Relaxed structures from a DFT study of the etch step *OH + *OH → *O + H2O(g) (H2O forming from OH and a neighbouring OH; once the site has reacted with 2 HF) on bare monoclinic HfO2(001)

They can include metastable forms and reference structures, such as a clean host or a free molecule. Learned potentials proposed many of the starting structures, and made any amorphous part.

A slab (F2Hf32O63), relaxed in r2SCAN+rVV10 with the first 24 atoms held:
97
Lattice="10.179 0 0 0 10.3684 0 0 0 25" pbc="T T F"
O 4.043 3.686 6
O 9.132 3.686 6
O 4.043 8.87 6
O 9.132 8.87 6
O 1.29 1.035 6.263
O 6.38 1.035 6.263
O 1.29 6.219 6.263
O 6.38 6.219 6.263
Hf 2.806 4.949 6.895
Hf 7.896 4.949 6.895
Hf 2.806 10.133 6.895
Hf 7.896 10.133 6.895
Hf 0.106 2.399 7.099
Hf 5.196 2.399 7.099
Hf 0.106 7.583 7.099
Hf 5.196 7.583 7.099
O 1.55 3.67 7.667
O 6.64 3.67 7.667
O 1.55 8.854 7.667
O 6.64 8.854 7.667
O 3.633 1.3 7.998
O 8.723 1.3 7.998
O 3.633 6.484 7.998
O 8.723 6.484 7.998
O 3.934 3.972 8.557
O 9.019 3.963 8.598
O 3.924 9.136 8.589
O 9.015 9.162 8.597
O 0.87 1.597 8.991
O 5.965 1.597 8.974
O 0.871 6.779 9.003
O 5.96 6.79 8.993
Hf 2.48 2.805 9.446
Hf 7.56 2.803 9.474
Hf 2.459 8.002 9.483
Hf 7.559 7.991 9.465
Hf 4.776 0.208 9.802
Hf 9.817 0.255 9.827
Hf 4.739 5.417 9.811
Hf 9.842 5.403 9.835
O 1.212 4.137 10.318
O 6.353 4.213 10.259
O 6.33 9.327 10.307
O 1.214 9.373 10.302
O 3.208 1.286 10.698
O 8.261 1.288 10.704
O 3.167 6.483 10.744
O 8.282 6.494 10.738
O 3.609 3.841 11.08
O 8.715 3.861 11.221
O 3.56 9.009 11.202
O 8.675 9.03 11.211
O 5.595 0.987 11.585
O 0.47 1.059 11.694
O 0.441 6.179 11.692
O 5.504 6.163 11.688
Hf 2.089 4.95 12.093
Hf 7.147 4.963 12.097
Hf 2.054 10.146 12.085
Hf 7.159 10.159 12.123
Hf 4.377 2.384 12.358
Hf 4.269 7.517 12.535
Hf 9.362 7.544 12.467
Hf 9.527 2.491 12.559
O 6.025 3.498 12.823
O 0.749 8.809 12.945
O 5.781 8.882 12.964
O 0.9 3.692 13.105
O 2.872 1.269 13.293
O 8.028 1.304 13.33
O 7.799 6.52 13.344
O 2.744 6.376 13.421
O 3.418 3.827 13.633
O 8.241 4.004 13.921
O 3.079 9.081 13.871
O 8.169 9.163 13.909
O 5.288 1.507 14.174
O 0.018 6.75 14.393
O 5.061 6.793 14.365
O 0.155 1.732 14.468
Hf 1.981 2.658 14.791
Hf 6.728 2.778 14.753
Hf 1.443 8.103 14.774
Hf 6.541 8.06 14.806
Hf 4.104 0.145 14.94
Hf 9.04 0.343 15.022
Hf 3.863 5.203 15.076
Hf 8.748 5.634 15.13
O 5.534 4.166 15.534
O 0.34 9.416 15.665
O 5.479 9.378 15.788
O 2.878 1.263 15.92
O 7.748 1.482 15.932
O 2.36 4.223 15.904
O 7.6 6.895 16.016
F 2.742 7.009 15.959
F 9.431 4.437 16.467

A slab (F2Hf32O63), relaxed in r2SCAN+rVV10 with the first 24 atoms held:
97
Lattice="10.179 0 0 0 10.3684 0 0 0 25" pbc="T T F"
O 4.043 3.686 6
O 9.132 3.686 6
O 4.043 8.87 6
O 9.132 8.87 6
O 1.29 1.035 6.263
O 6.38 1.035 6.263
O 1.29 6.219 6.263
O 6.38 6.219 6.263
Hf 2.806 4.949 6.895
Hf 7.896 4.949 6.895
Hf 2.806 10.133 6.895
Hf 7.896 10.133 6.895
Hf 0.106 2.399 7.099
Hf 5.196 2.399 7.099
Hf 0.106 7.583 7.099
Hf 5.196 7.583 7.099
O 1.55 3.67 7.667
O 6.64 3.67 7.667
O 1.55 8.854 7.667
O 6.64 8.854 7.667
O 3.633 1.3 7.998
O 8.723 1.3 7.998
O 3.633 6.484 7.998
O 8.723 6.484 7.998
O 3.931 3.969 8.565
O 9.016 3.962 8.602
O 3.926 9.142 8.588
O 9.013 9.159 8.6
O 0.874 1.591 8.986
O 5.966 1.594 8.974
O 0.876 6.773 8.997
O 5.965 6.785 8.983
Hf 2.478 2.801 9.451
Hf 7.554 2.807 9.476
Hf 2.461 8 9.474
Hf 7.556 7.993 9.472
Hf 4.767 0.218 9.809
Hf 9.817 0.254 9.826
Hf 4.741 5.421 9.806
Hf 9.842 5.406 9.833
O 1.204 4.119 10.328
O 6.339 4.199 10.275
O 6.322 9.331 10.314
O 1.211 9.365 10.3
O 3.213 1.302 10.705
O 8.27 1.303 10.711
O 3.181 6.492 10.727
O 8.29 6.495 10.731
O 3.605 3.854 11.11
O 8.7 3.863 11.232
O 3.563 9.023 11.192
O 8.674 9.037 11.217
O 5.591 1.008 11.601
O 0.471 1.053 11.688
O 0.452 6.171 11.68
O 5.535 6.196 11.653
Hf 2.064 4.917 12.109
Hf 7.141 4.971 12.104
Hf 2.03 10.115 12.092
Hf 7.154 10.158 12.129
Hf 4.372 2.402 12.385
Hf 9.488 2.462 12.544
Hf 4.279 7.53 12.491
Hf 9.401 7.552 12.473
O 5.982 3.543 12.867
O 0.779 8.789 12.948
O 5.782 8.894 12.983
O 0.853 3.676 13.132
O 2.848 1.266 13.295
O 8.024 1.276 13.332
O 7.826 6.515 13.341
O 2.791 6.366 13.359
O 3.323 3.828 13.71
O 8.216 3.986 13.942
O 3.109 9.061 13.87
O 8.18 9.14 13.917
O 5.265 1.511 14.198
O 5.126 6.737 14.301
O 0.175 1.656 14.438
O 0.045 6.732 14.353
Hf 1.973 2.521 14.736
Hf 6.671 2.82 14.805
Hf 6.599 8.01 14.793
Hf 4.154 0.078 14.949
Hf 1.518 8.022 14.861
Hf 9.039 0.301 15.047
Hf 3.836 5.386 15.075
Hf 8.807 5.602 15.106
O 5.482 4.195 15.588
O 0.329 9.38 15.682
O 5.538 9.331 15.788
O 2.881 1.2 15.907
O 7.755 1.505 15.926
O 2.724 6.841 15.918
F 2.359 4.067 16.018
O 7.642 6.842 16.011
F 9.71 4.431 16.345
